{"formula": "PbHf₂", "sg": "I4/mmm, no. 139", "xc": "PBEsol", "formation enthalpy [eV/atom]": 0.0}
{"formula": "Sc₃SiS₂", "sg": "Immm, no. 71", "xc": "r2SCAN", "formation enthalpy [eV/atom]": -1.7}
{"formula": "NaPb3", "sg": "Pm-3m", "xc": "r2SCAN", "formation enthalpy [eV/atom]": -0.2}
{"formula": "KNa(BH4)2", "sg": "R-3m", "xc": "r²SCAN+rVV10", "formation enthalpy [eV/atom]": -0.4}
{"formula": "Ca₃SbF₄", "sg": "P4/mmm, no. 123", "xc": "r²SCAN+rVV10", "formation enthalpy [eV/atom]": -3.5}
{"formula": "Pt₂MgLi", "sg": "Imm2, no. 44", "xc": "r2SCAN", "formation enthalpy [eV/atom]": -0.6}
{"formula": "Ga₂Hg₇H₂Te₉", "sg": "Amm2, no. 38", "xc": "r²SCAN+D4", "formation enthalpy [eV/atom]": -0.2}
{"formula": "LiBaSn3", "sg": "I-4m2", "xc": "r2SCAN", "formation enthalpy [eV/atom]": -0.5}